scalar-relativistic CCSD(T) run on nickel–tellurium neutral-atom pair in isolation, lowest-energy state found, zero impact parameter, as a function of c.m. collision energy (remark: not checked against measurements; less sure, as one determinant describes the pair poorly) finished: closest-approach distance at 1 eV = 1.789 Å, closest-approach distance at 3 eV = 1.710 Å
PBEsol ΔSCF on r2SCAN+rVV10 geometries run on H-covered Ru(0001) (θ = 1 ML, fcc sites), C atom (bonded to 3 H and C) of intact adsorbed BuNH2, at a coverage of 0.99/nm² (remark: its lab check passed, but had no case like this; the hole is probably overscreened in this small cell) finished: BE(C 1s) relative to the Fermi edge with single-line experimental calibration = 284.99 eV
PBEsol run on Ta at the Ru(0001)/TiN(001) coincidence interface, areal solute density 1/1.01 nm⁻², commensurate 16:11 surface cells, θ = 4.3°, ε(TiN) = 3.1%, -0.2% (remark: the same calculation in r2SCAN missed its lab check; an idealized interface, with no sites tried inside the TiN) finished: ΔW_sep per solute atom (Rice-Wang), solute on the TiN fracture surface, negative for embrittlement = 5.17 eV
optB88-vdW//r2SCAN+rVV10 run on OH-terminated a-MoO3 (4.1 OH/nm²) as a model for molybdenum native oxide, reaction O-H* + Ru(tmm)(CO)3 → O-Ru(CO)3(tmm·H)* (Ru(tmm)(CO)3 = tricarbonyl(trimethylenemethane)ruthenium), 1.46 nm² periodic slab model (remark: not checked against measurements; one patch of a glass that a learned potential made) finished: ΔE_rxn (separated reactants → adsorbed products) = -1.44 eV
HSE06-D3(BJ)//r2SCAN+rVV10 run on (0001) facet of hexagonal La2O3 bearing 10.0 hydroxyl (OH) groups per square nanometer, reaction O-H* + SiMe3(NMe2) → O-SiMe3* + HNMe2 (SiMe3(NMe2) = (dimethylamino)trimethylsilane), 1.20 nm² periodic slab model (remark: not checked against measurements; the slab has a lower form; the surface has many forms, and lower ones may exist) finished: ΔE_rxn (separated reactants → adsorbed products) = -2.04 eV, ΔE, separated reactants → separated products = -1.31 eV, desorption energy E_des of the gas-phase product = 0.73 eV
HSE06 run on Si (silicon), aluminum–indium complex (Al_Si–In_Si), minimum-energy configuration at every charge state finished: defect relaxation volume for q = 0 = 17.5 Å³, slope of the defect formation energy versus biaxial strain in the (001) plane (tensile positive) for charge state 0 = -135 meV/%, lowest slope of formation energy vs. tensile strain among defect orientations, uniaxial stress along [110], charge 0 = -113 meV/%, strain sensitivity of the defect formation energy under [110] uniaxial tensile stress, signed maximum over orientations (q = 0) = -13 meV/%
r2SCAN on r2SCAN+rVV10 geometries run on amorphous organosilicate dielectric (SiCOH) with a CH2 bridge fraction of 0.25 (model composition Si32C16O48H32), one He atom, lowest-energy interstitial site of one cell, centre 3.18 Å from the nearest pristine host atom, shortest contact with the host He···O 3.17 Å (remark: not checked against measurements; the glass is a bond-switching model) finished: solution energy E_sol (gas-phase reference, negative = bound) = -0.01 eV
r2SCAN+rVV10 on rev-vdW-DF2 geometries run on single K atom on freestanding 1H-NbS2 monolayer with an S divacancy formed by removing the top and bottom S atoms of one column (remark: this method missed its lab check; noisy, as this method makes the sheet falsely magnetic) finished: transition-state energy for penetration relative to the free atom = 0.67 eV, saddle-point energy for permeation through the sheet, relative to an adatom on the pristine sheet = 4.32 eV
r2SCAN run on SnO2 (P42/mnm) with a substitutional antimony concentration of 1.7×10²¹ cm⁻³ (6.25% of the tin positions), without spin-orbit coupling, periodic arrangement of neutral dopant atoms, undoped bulk r2SCAN cell dimensions (remark: not checked against measurements) finished: Fermi level position above the CBM (pristine host, same electron density, compensating jellium) = 1.587 eV
HSE06 (partly with r2SCAN force constants) + T-matrix and Boltzmann transport run on GaAs (gallium(III) arsenide), ruthenium substituting for gallium (Ru_Ga), defects of charge +1 at 1 × 10²⁰ cm⁻³, no scattering by free electrons or holes (remark: the same calculation in r2SCAN missed its lab check on dopants that give free carriers; the defect's scattering is probably a little low; from a small supercell, whose images affect the defect strongly) finished: avg. phonon-defect scattering rate (ΔIFC only, f = 0.5 THz) = 0.0041 ns⁻¹, avg. phonon-defect scattering rate (ΔIFC only, f = 1 THz) = 0.081 ns⁻¹, avg. phonon-defect scattering rate (ΔIFC only, f = 1.5 THz) = 0.87 ns⁻¹, avg. phonon-defect scattering rate (ΔIFC only, f = 2 THz) = 7.1 ns⁻¹, avg. phonon-defect scattering rate (ΔIFC only, f = 3 THz) = 15 ns⁻¹, avg. phonon-defect scattering rate (ΔIFC only, f = 4 THz) = 3.4 ns⁻¹
r2SCAN+rVV10 run on scandium-doped HfO2 in the polar Pca2_1 phase, Sc on 6.25% of cation sites with compensating V_O on 1.56% of O sites, one Hf30Sc2O63 quasi-random supercell as a single-domain (001) film, equibiaxial strain of +1%, Voigt axes set with 1 on the long axis and 3 on the polarization vector counted from the fluorite structure finished: clamped-ion piezoelectric stress constant e33 = 0.57 C/m², e33 (internal-strain contribution) = -2.10 C/m², C33 (clamped-ion) = 439 GPa
r2SCAN+rVV10 run on polar orthorhombic (Pca21) HfO2 with Gd on 12.5% of the cation sites and Ta on 12.5% of the cation sites, stress-free, one quasi-random Hf24Gd4Ta4O64 cell finished: ECN(Gd) = 6.7, average bond length of Gd = 2.283 Å, ECN(Hf) = 6.7, average bond length of Hf = 2.134 Å, ECN(Ta) = 6.4, average bond length of Ta = 2.038 Å
PBEsol run on supported W_4 cluster on bare c-TaN(100) with a distorted substrate, minimum-energy configuration found, non-reacted with the surface (remark: the same calculation in r2SCAN+rVV10 missed its lab check; rests on an intact structure that is metastable against reacting with the surface; a soft, vacancy-free slab, unlike the real crystal) finished: Eb/n relative to isolated adatoms (positive = attractive) = 1.84 eV, E_(N−1) + E1 − EN (adsorbed clusters and isolated adatom) = 3.15 eV, energy per atom above the bulk-metal reference = 2.23 eV, binding energy per atom relative to free atoms (positive = bound) = 6.92 eV, fragmentation energy into adsorbed clusters of 2 and 2 atoms = 3.09 eV
PBEsol on r2SCAN+rVV10 geometries run on Mg_Al–V_N pair at the 180° domain wall lying in the (10-10) plane of wurtzite AlN, IDB* zigzag wall, q = +2, defect sites (0.333, 0.667, 0) and (-0.333, 0.333, 0) in the paraelectric reference cell, 93 Å² of wall per defect, wall kept planar as it moves (remark: not checked against measurements) finished: pristine-wall migration barrier for the same area of wall = 2.868 eV
ωB97X-D3(BJ) run on gaseous Nb(SH), name: (sulfanyl)niobium finished: Hirshfeld atomic charge of Nb = 0.23 e, total Hirshfeld charge of the mercapto group = -0.23 e, spin population (Hirshfeld) of the niobium atom = 3.90, Hirshfeld spin population on the sulfanyl ligand = 0.09
r2SCAN run on amorphous In-Ga-Zn oxide (In:Ga:Zn = 3:1:1), In atom (bonded to 4 O and 1 H; to 5 O without the defect; 2.14 Å from the defect) at interstitial H (charge -1; as H on metal; nearest metals In at 1.7 Å, In at 2.1 Å, In at 3.1 Å, In at 3.5 Å and Ga at 4.0 Å) (remark: such values missed their lab check, which had only other elements; a learned potential made the glass; usually not the lowest form at this charge; includes a lasting rearrangement of the glass) finished: ¹¹⁵In quadrupolar coupling constant C_Q = 213 MHz, EFG tensor asymmetry = 0.46
r2SCAN with HSE06 band edges run on cubic yttrium(III) oxide (space group Ia-3), chlorine interstitial defect (Cl_i), μi = μi(pure element) for every species (remark: a lower state may be missing; the guest may have taken a host atom's site; not checked against measurements) finished: E_form (EF at midgap) = 0.70 eV, equilibrium charge state for a mid-gap Fermi level = -1 e
r2SCAN+rVV10 run on ytterbium-doped HfO2 in the polar Pca2_1 phase, Yb on 12.5% of cation sites with compensating V_O on 3.12% of O sites, fully relaxed Hf28Yb4O62 supercell, one special quasi-random structure (remark: not checked against measurements) finished: a = 5.234 Å, b-axis lattice parameter = 5.048 Å, c-axis lattice constant = 5.098 Å
r2SCAN run on a-In-Zn-O (cation ratio In:Zn = 1:3), O atom (bonded to 1 In and 2 Zn; 2.94 Å from the defect) at an O vacancy holding one H (charge -1; as H on metal; the missing O was bonded to 1 In and 3 Zn; nearest metals Zn at 1.5 Å, Zn at 1.7 Å, Zn at 1.8 Å, Zn at 2.6 Å and Zn at 2.9 Å) (remark: not checked against measurements; a learned potential made the glass; metals trap two of the electrons, and in HSE06 such forms are almost never as stable as charge +1; without the cell's charged background, about 0.2 eV higher per unit of positive charge; with the core hole its sign may differ) finished: initial-state O 1s core-level binding energy shift relative to the O average in the defect-free film = -0.49 eV, initial-state O 1s core-level binding energy shift relative to the same atom in the defect-free structure = 0.04 eV
HSE06-D3(BJ)//r2SCAN+rVV10 run on a-SiO2 with an OH site density of 4.1 sites/nm², reaction O-[C6H15Si]* + MoCl5 → O-MoCl4* + [C6H15Si]Cl at a full inhibitor layer of butyl(dimethylamino)dimethylsilane (bound by SiMe2(nBu)(NMe2) + H* → SiC6H15* + C2H7N; 2.1 per nm²), 1.45 nm² periodic slab model (remark: not checked against measurements; one patch of a glass that a learned potential made; the separated products may be too high; the slab has a lower form) finished: ΔE, separated reactants → separated products = 0.26 eV
ωB97M-V without VV10//ωB97X-D3(BJ) run on gaseous ReCl4, name: rhenium tetrachloride (remark: not checked against measurements) finished: mean static electronic polarisability = 15.1 Å³
a collision-limit estimate on ωB97M-V//PBE0-D3(BJ) run on the gas-phase reaction BMe2(OEt) → BMe2 + OEt (remark: not checked against measurements) finished: maximum possible log10 k∞ at 200 °C, k∞ in s⁻¹ = -42.7, maximum possible log10 k∞ at 300 °C, k∞ in s⁻¹ = -31.7, maximum possible log10 k∞ at 400 °C, k∞ in s⁻¹ = -23.9
LAK on r2SCAN geometries run on InGaZnO4 quenched into the amorphous state at 3 K ps⁻¹, Zn atom (bonded to 3 O and 1 H; to 4 O without the defect; 1.76 Å from the defect) at an O vacancy holding one H (charge +1; as H on metal; the missing O was bonded to 2 In, 1 Ga and 1 Zn; nearest metals Ga at 1.6 Å, Zn at 2.0 Å, In at 2.2 Å, In at 2.6 Å and Zn at 3.3 Å) (remark: such values missed their lab check; a learned potential made the glass) finished: C_Q(⁶⁷Zn) = -29.9 MHz
PBEsol run on fcc Cu asymmetric Σ75 grain boundary (3 -4 0)/(2 -11 10) (52.2°) with interstitial C, rank 2 among 70 sites, lowest MLIP energy first, solute density 1.04 nm⁻² (remark: not checked against measurements) finished: impurity segregation energy from the most stable site in the copper bulk (negative if the impurity is bound) = -0.94 eV
r2SCAN run on substitutional nitrogen impurity (N_O) in amorphous In-Ga-Zn-O of composition In:Ga:Zn = 5:1:6, 0 charge state, N coordinated to one Zn at 2.02 Å and two In at 2.06 and 2.14 Å (remark: a learned potential made the glass) finished: net charge on that N (Bader partitioning) = -1.15 e
spin-polarized r2SCAN+rVV10 on geometries relaxed without spin run on ferroelectric orthorhombic (Pca2_1) Hf0.5Zr0.5O2(001) sandwiched between RuAl(110) electrodes under short-circuit conditions, 8 cation planes thick, ordered alloy, CsCl-type RuAl strained to fit the film, abrupt single-domain model, polarization counted from cubic fluorite, polarized from bottom to top, with one O moved from the film's outermost layer into the electrode at the bottom interface, one per 79 Å², neutral cell (remark: not checked against measurements; an unfinished lab check has two electrodes in the wrong order) finished: net energy of relocating that O atom into the electrode = 2.26 eV
r2SCAN+rVV10 run on coherently strained Pb film on bare ZrN(100) (remark: this method missed its lab check on wetting; the program warned about an electronic state) finished: incremental formation energy per atom of layer 3 vs. unstrained bulk metal = 0.11 eV
HSE06 run on anatase titania (space group I4_1/amd), copper substituting for titanium (Cu_Ti), charge -2, spin 1/2, about C2v symmetry, nucleus: O with 2 Ti at 1.86 to 1.93 Å and 1 Cu at 1.96 Å, 1.96 Å from the atom with the most spin, mean of 2 alike finished: isotropic ¹⁷O HFCC = -44.6 MHz, electron–nuclear dipolar coupling constant T for ¹⁷O (A∥ = A_iso + 2T) = -7.76 MHz, oxygen-17 quadrupole coupling constant (QCC) = -1.97 MHz, asymmetry parameter of the electric-field-gradient (EFG) tensor = 0.33, N↑ − N↓ in the atom's Voronoi cell = 0.044 electrons, Ns↑ − Ns↓ in the atom's PAW sphere = 0.005 electrons
DD-RSH-CAM run on BN (boron nitride) (space group F-43m), beryllium substituting for boron (Be_B) (remark: a further charge may be stable; this method missed its lab check) finished: q_max (stable charge states) = 0.00 e, lowest thermodynamically stable charge state = -1 e
r2SCAN + Landauer transport run on (213) twin interface in C11b MoSi2 (remark: this method missed its lab check on pure metals' clean boundaries; sensitive to the cell, as the crystal has few channels) finished: specific resistance = 20.3 fΩ m², R̄ = 72.5 %, Landauer G/A = 0.03574 ×10¹⁵ S/m²
r2SCAN-D4//ωB97X-D3(BJ) run on gas-phase protolysis RuCp2 + N2H4 → Ru(NH2NH)Cp + CpH (remark: the same calculation in ωB97M-V missed its lab check on activation energies; the saddle lies below the separated products; part of the path wasn't followed, so the barrier may be higher) finished: H(TS) − H(separated reactants) at 298 K on the singlet (S = 0) surface = 154.5 kJ mol⁻¹
PBEsol on rescaled r2SCAN geometries (VASP) run on Ag (elemental silver) (space group Fm-3m), substitutional La on the Ag site at the (111) intrinsic stacking fault (remark: not checked against measurements) finished: E_seg at the site nearest the fault plane, negative for binding = -0.045 eV